## intermetallic MgCuAu2 [Fm-3m]
r2SCAN results
mean net atomic charge of Mg from Bader analysis: 1.64 e
mean net atomic charge of Cu from Bader analysis: 0.25 e
mean net atomic charge of Au from Bader analysis: -0.95 e

## Sr2CeIrO6 [P21/c]
r2SCAN results
C44: 50.9 GPa
C55: 41.1 GPa
C66: 75.8 GPa
C15: -1.7 GPa
C25: 1.0 GPa
C35: 3.2 GPa

## cesium lead tantalum oxide (Cs2PbTa2O7) [Imm2]
r2SCAN shifted to the HSE06 gap results
refractive index n (λ → ∞): 2.07
clamped-ion dielectric permittivity ε(∞): 4.27
real part of the complex refractive index at 589 nm: 2.11
Δn(λ → ∞): 0.038
birefringence at 589 nm: 0.038
Abbe number: 31

## Ac4N2Te2S [C2/m]
r2SCAN+rVV10 results
Pugh's ratio B/G: 1.86
longitudinal sound velocity: 3.43 km s⁻¹
transverse sound velocity: 1.92 km s⁻¹
mean acoustic wave velocity: 2.14 km s⁻¹
T_Debye: 207 K
κL,min: 0.43 W m⁻¹ K⁻¹

## SrAuAl6 [P4/mmm]
r2SCAN results
formation energy per atom: -0.34 eV per atom

## barium iron vanadium oxide (Ba2FeV2O9) [P21/m]
HSE06 results
theoretical min. direct gap: 1.80 eV

## Cs2RuBr2Cl4 [I4/mmm]
r2SCAN+rVV10 shifted to the HSE06 gap results
theoretical energy difference ΔE (absorption onset minus band gap): 0.14 eV
energy at which direct absorption first reaches 10 per micrometre: 1.89 eV
direct absorption coefficient at 589 nm: 0.0061 per μm
photovoltaic efficiency limit of a 0.5 μm film from direct optical transitions: 12.3 %

## intermetallic Rh2AuIn [P4/mmm]
r2SCAN results
shortest Rh–Au bond length: 2.75 Å
shortest Rh–In bond length: 2.75 Å

## C4H10BClN2O [P-1]
r2SCAN+rVV10 results
shortest H–N bond length: 1.04 Å
shortest C–H bond length: 1.09 Å
shortest C–N bond length: 1.16 Å
shortest H–B bond length: 1.20 Å
shortest C–O bond length: 1.43 Å
shortest C–Cl bond length: 1.80 Å

## intermetallic MgIn5Sn2 [Pbam]
r2SCAN results
mean net atomic charge of Mg from Bader analysis: 1.42 e
mean net atomic charge of In from Bader analysis: -0.08 e
mean net atomic charge of Sn from Bader analysis: -0.50 e

## C20H18FeO [P21]
r2SCAN+rVV10 results
formation energy per atom: 0.03 eV per atom

## scandium bismuth selenide (Sc2BiSe) [R3m]
r2SCAN results
R at λ = 450 nm: 41 %
R at λ = 550 nm: 44 %
R at λ = 633 nm: 47 %
R at λ = 650 nm: 46 %